DFT results

| Formula | Symmetry | System | Method | Remark | Result | expt. |
|---|---|---|---|---|---|---|
| gahnite (zinc aluminate) | - | +3% biaxial strain in the (001) plane | revPBE | - | electron band mass 0.33 m_0 | - |
| NaBiTiSnO6 | R3 | -3% uniaxial strain along [11-20] | DFT-PBEsol | - | electron band mass 0.75 m_0 | - |
| hexagonal KNiSiO4 | P63 | - | PBE+U | - | ΔHf -2.16 eV/atom | - |
| 6H-carborundum | P63mc | started as P63mc | PBE+D3 | - | ΔHf -0.30 eV/atom | formation enthalpy -65.2 kJ/mol, or -0.338 eV/atom (6H, 298 K) |
| MnHg2O3 | Pmmn | - | PBE+U | - | largest local spin magnetic moment μ_spin 4.520 Bohr magnetons | - |
| rhombohedral LaBi2FeO6 | R3 | at 20 GPa | PBE0 | - | largest local spin magnetic moment μ_spin 4.157 Bohr magnetons | - |
| VSe2 | - | sheet | DFT-r2SCAN | doubtful | total magnetic moment per atom 0.36 Bohr magnetons per atom | - |
| PtIr | P-3m1 | - | DFT-PBEsol | - | density 21.96 g/cm^3; mean NN distance 2.694 angstrom; length of lattice vector a 2.727 angstrom; lattice parameter c 9.093 angstrom; mean distance d_avg of the 12 nearest atoms from the Pt site 2.770 angstrom | - |
| hexagonal nickel monotelluride | - | +0.5% biaxial strain in the (0001) plane | DFT-r2SCAN | without LO-TO splitting | maximum zone-center phonon frequency (no LO-TO splitting) 196 cm^-1 | - |
| monoclinic Cd3ZnS2Se2 | Pm | +1.2% biaxial strain in the (001) plane | HSE06@PBE | - | computed bandgap 1.76 eV | - |
| trigonal GaAlN2 | P3m1 | +1.2% uniaxial strain along [1-100] | DFT-PBE | - | average transverse strain -0.276 % | - |
| rhombohedral Ga5P3As2 | R3m | - | vdW-DF2 | - | atomic volume 24.1 Å³/atom | - |
| orthorhombic TiSi (titanium monosilicide) | Cmmm | - | DFT (LDA) | - | length of lattice vector a 3.592 angstrom; unit-cell edge length b 4.072 angstrom; lattice parameter c 3.771 angstrom; density 4.572 g/cm^3; mean NN distance 2.604 angstrom | TiSi (Pnma): density 4.32 g/cm³ (X-ray) |
| BiSbS3 | - | freestanding sheet | SCAN | doubtful | IP 6.24 eV | - |
| ZrTi3Si4 | Pmm2 | - | SevenNet-l3i5 (machine-learned potential) | doubtful: it relaxed to a cell whose proportions differ from the given one's by over 8%; without LO-TO splitting | maximum zone-center phonon frequency (no LO-TO splitting) 371 cm^-1 | - |
| orthorhombic CrFePt2 | Pmmm | - | PET-OMat-S (machine-learned potential) | - | B0 168 GPa | - |